Simulation summary

the fluorine-on-oxygen substitutional defect in amorphous indium-gallium-zinc oxide (In:Ga:Zn molar ratio of 1:2:1) (on O site, pre-defect bond distances to Ga/Zn/In = 1.85/1.94/2.27 Å) was studied in DFT (r2SCAN) (remark: a learned potential made the glass; not checked against measurements; one site in one model), where its Fermi level, counted upwards from the conduction band minimum, at which the ion takes two electrons and parts into a neutral O vacancy and a distant ion (charge +1) equals 0.61 eV.